Q: What does r²SCAN give for Rb2TiSb2S6 [P-3, no. 147]?
A: The optical dielectric constant calculated with r2SCAN is 8.03.